First-principles data

ZnInAsSe (space group R3m) by RPA@r2SCAN => formation energy per atom -0.6 eV per atom
2H-CuGaO2 (space group P63/mmc) by RPA@r2SCAN => formation energy per atom -1.6 eV per atom
Sn2Bi2Te3Se3 (space group Pm), 1 + 1 superlattice by MS-B86bl (remark: doubtful: it includes the strain energy of another functional's geometry) => formation energy per atom -0.2 eV per atom
Ba3STeSe (space group P2/m), 1 + 1 superlattice by DFT-HSE06 => formation energy per atom -2.2 eV per atom
ordered Sn0.5Ge0.5Te, freestanding sheet by rev-vdW-DF2 => formation energy per atom 0.0 eV per atom
LaYMgAl (space group P4mm) by DFT-r2SCAN => formation energy per atom -0.3 eV per atom
EuLiTeF (space group P4/nmm) by SevenNet-0 (machine-learned potential) => formation energy per atom -2.3 eV per atom
NaPoSe2 (space group I41/amd) by DFT-PBEsol => formation energy per atom -0.5 eV per atom
Ag2AuIn (space group P3m1) by DFT (LDA) => formation energy per atom 0.0 eV per atom
Cu3Au-type Pt3Pb by DFT-r2SCAN => formation energy per atom -0.1 eV per atom
ordered Mg0.5Cd0.5S (space group I-42d) by SOGGA => formation energy per atom -1.0 eV per atom
Y3ZrIr2Rh2 (space group P4mm), 2 + 2 superlattice by PET-OMAD-S (machine-learned potential) => formation energy per atom -0.8 eV per atom